DFT results

SrCo2PAs in I4mm, #107 / DFT (PBEsol) (remark: without LO-TO splitting) / maximum zone-center phonon frequency (no LO-TO splitting) 388 cm^-1
FeAu4 in I4/mmm / DFT (PBEsol) (remark: without LO-TO splitting) / maximum zone-center phonon frequency (no LO-TO splitting) 224 cm^-1
MoCoGe in Pnma / SevenNet-l3i5 (machine-learned potential) (remark: without LO-TO splitting) / maximum zone-center phonon frequency (no LO-TO splitting) 294 cm^-1
PdNi in C2/m, #12 / MEAM (force field) (remark: without LO-TO splitting) / maximum zone-center phonon frequency (no LO-TO splitting) 245 cm^-1
Zr3VTe8 in R-3m, #166 / rVV10 (remark: without LO-TO splitting) / maximum zone-center phonon frequency (no LO-TO splitting) 211 cm^-1
La3Ag2Al4 in C2/m, #12 / SevenNet-l3i5 (machine-learned potential) (remark: without LO-TO splitting) / maximum zone-center phonon frequency (no LO-TO splitting) 289 cm^-1
MgMnCu2S4 in I-42m, #121 / PET-OMat-S (machine-learned potential) (remark: without LO-TO splitting) / maximum zone-center phonon frequency (no LO-TO splitting) 345 cm^-1
YAlSi2 in P-3m1, #164 / MACE-MPA-0 (machine-learned potential) (remark: without LO-TO splitting) / maximum zone-center phonon frequency (no LO-TO splitting) 360 cm^-1
Ba2AuO2I in R-3m / MACE-MPA-0 (machine-learned potential) (remark: without LO-TO splitting) / maximum zone-center phonon frequency (no LO-TO splitting) 536 cm^-1
Hf2ZnIn in P4/mmm / PET-OMAD-S (machine-learned potential) (remark: without LO-TO splitting) / maximum zone-center phonon frequency (no LO-TO splitting) 197 cm^-1
La2Zn3Al6 in P-62m / DFT (PBEsol) (remark: without LO-TO splitting) / maximum zone-center phonon frequency (no LO-TO splitting) 401 cm^-1
Y2Ni2Sn in P4/mbm, #127 / SevenNet-l3i5 (machine-learned potential) (remark: without LO-TO splitting) / maximum zone-center phonon frequency (no LO-TO splitting) 200 cm^-1
TaCo6Al5 in Cmmm / DFT (PBEsol) (remark: without LO-TO splitting) / maximum zone-center phonon frequency (no LO-TO splitting) 391 cm^-1
LaBiO2Se in P21/m, #11 / SevenNet-l3i5 (machine-learned potential) (remark: without LO-TO splitting) / maximum zone-center phonon frequency (no LO-TO splitting) 419 cm^-1
Ti3Ir2Pt in P4/mmm, #123 / SevenNet-l3i5 (machine-learned potential) (remark: without LO-TO splitting) / maximum zone-center phonon frequency (no LO-TO splitting) 265 cm^-1
ordered Hf0.25Zr0.5Ti0.25N in P4mm, #99 / PET-OMat-S (machine-learned potential) (remark: without LO-TO splitting) / maximum zone-center phonon frequency (no LO-TO splitting) 593 cm^-1
YHfNi2Al4 in Amm2, #38 / PET-OMat-S (machine-learned potential) (remark: without LO-TO splitting) / maximum zone-center phonon frequency (no LO-TO splitting) 389 cm^-1
FeRhPdZn in F-43m, #216 / DFT (PBEsol) (remark: without LO-TO splitting) / maximum zone-center phonon frequency (no LO-TO splitting) 222 cm^-1
cesium hexachloroplumbate(IV) in P-3m1, #164 / DFT (PBEsol) (remark: without LO-TO splitting) / maximum zone-center phonon frequency (no LO-TO splitting) 261 cm^-1
CsAgSnCl6 in P312, #149 / MACE-MPA-0 (machine-learned potential) (remark: without LO-TO splitting) / maximum zone-center phonon frequency (no LO-TO splitting) 286 cm^-1
ScMoB2 in Amm2, #38 / DFT (PBEsol) (remark: without LO-TO splitting) / maximum zone-center phonon frequency (no LO-TO splitting) 745 cm^-1
PtNiSb4 in P2/m, #10 / MACE-MPA-0 (machine-learned potential) (remark: without LO-TO splitting) / maximum zone-center phonon frequency (no LO-TO splitting) 233 cm^-1
Pb2SnSSe2 in P-3m1, #164 / DFT (PBEsol) (remark: without LO-TO splitting) / maximum zone-center phonon frequency (no LO-TO splitting) 202 cm^-1
MgLaPt4Al2 in R-3m, #166 / DFT (PBEsol) (remark: without LO-TO splitting) / maximum zone-center phonon frequency (no LO-TO splitting) 368 cm^-1